Crystal  System  Theory  Remark  Energy relative to AbA BaB stacking [meV per unit cell]  Interlayer spacing between the facing atomic planes [Å]  Electrostatic potential step (vacuum above minus below) [mV]
bilayer of MoSSe (S-Mo-Se from the bottom) on WSe2 midway between AbA BaB and AbA CbC stacking  registry given bottom first, anions in caps, strained to a shared lattice constant a  r2SCAN+rVV10  not checked against measurements  21.23  3.300  623.7